Calculated properties

Rh<sub>5</sub>NiIn<sub>6</sub> (001) in P2/m, 6.8 Å slab | HSE (remark: doubtful: it includes the strain energy of another functional's geometry) | surface energy: 1.22 J/m2
Cr<sub>4</sub>Ni (001) in Fmmm, 9.9 Å slab | N12 (remark: doubtful: it includes the strain energy of another functional's geometry) | surface energy: 3.47 J/m2
Li2O in Fm-3m, (110) surface, 4.9 Å film | vdW-DF3-opt1 (remark: doubtful: it includes the strain energy of another functional's geometry) | surface energy: 1.17 J/m2
Y<sub>2</sub>Zn<sub>6</sub>Ge<sub>3</sub> (10-10) in P-62m, 19.4 Å slab | SG4 (remark: doubtful: it includes the strain energy of another functional's geometry) | surface energy: 1.21 J/m2
Ni<sub>5</sub>Sn (100) in Cmmm, 3.7 Å slab | r²SCAN (remark: doubtful: it includes the strain energy of another functional's geometry) | surface energy: 1.87 J/m2
Ta4NbW in P4/mmm, (110) surface, 9.2 Å film | PET-OMat-S (machine-learned potential) | surface energy: 2.31 J/m2
Pd<sub>5</sub>Au<sub>7</sub> (100) in C2/m, 6.4 Å slab | GGA-PBEsol | surface energy: 1.53 J/m2
MnFe<sub>3</sub>Ni (11-20) in R3m, 7.3 Å slab | GGA-PBEsol (remark: doubtful) | surface energy: 3.07 J/m2
Ge3SSeTe in Cm, (010) surface plane, film thickness 4.0 Å | PET-OMat-S (machine-learned potential) | surface energy: 0.18 J/m2
Li<sub>2</sub>CaBr<sub>4</sub> (110) in C2/m, 8.1 Å slab | DFT-LDA (remark: doubtful: it includes the strain energy of another functional's geometry) | surface energy: 0.30 J/m2
CaTaN<sub>2</sub> (11-20) in R-3m, 9.4 Å slab | PET-MAD-S 1.6 (machine-learned potential) | surface energy: 1.95 J/m2
AuPd2InSn2 in P-3m1, (11-20) surface, 4.6 Å film | GGA-PBEsol | surface energy: 0.77 J/m2
Sc<sub>2</sub>FeAl<sub>4</sub>Ge<sub>2</sub> (100) in I4/mmm, 4.0 Å slab | r²SCAN | surface energy: 1.43 J/m2
YNi4As2 in P42/mnm, (001) surface, 7.5 Å film | SOGGA (remark: doubtful: it includes the strain energy of another functional's geometry) | surface energy: 1.91 J/m2
Mn<sub>2</sub>Fe<sub>3</sub>Pt<sub>2</sub>Ni<sub>3</sub> (110) in P4mm, 7.3 Å slab | HSE (remark: not the ground state; doubtful: it includes the strain energy of another functional's geometry) | surface energy: 1.79 J/m2
TiCoPtGa (100) in I-4m2, 9.6 Å slab | GGA-PBEsol | surface energy: 2.37 J/m2
MnCuGa in P-6m2, (11-20) surface, 10.2 Å film | HSE (remark: doubtful: it includes the strain energy of another functional's geometry) | surface energy: 1.13 J/m2
Hf<sub>5</sub>In (10-10) in P-62m, 14.1 Å slab | BEEF-vdW (remark: doubtful: it includes the strain energy of another functional's geometry) | surface energy: 2.20 J/m2
TaWN (100) in P4/nmm, 6.1 Å slab | r²SCAN+SOC | surface energy: 3.59 J/m2
Pt3B2 in R-3c, (10-10) surface, 3.4 Å film | PET-OMAD-S (machine-learned potential) | surface energy: 1.51 J/m2
Cs<sub>3</sub>Au<sub>2</sub>Br (110) in P4/mmm, 11.9 Å slab | PET-OMat-S (machine-learned potential) | surface energy: 0.12 J/m2
ordered GaP<sub>0.2</sub>Sb<sub>0.8</sub> (100) in Imm2, 6.3 Å slab | GGA-PBEsol | surface energy: 0.61 J/m2
Ni2B in Pnma, (001) surface, 9.3 Å film | HSE12 (remark: doubtful: it includes the strain energy of another functional's geometry) | surface energy: 2.12 J/m2
Mg<sub>3</sub>La<sub>3</sub>PdAu<sub>2</sub> (10-10) in P-62m, 20.1 Å slab | r²SCAN+SOC (remark: doubtful: it includes the strain energy of another functional's geometry) | surface energy: 1.09 J/m2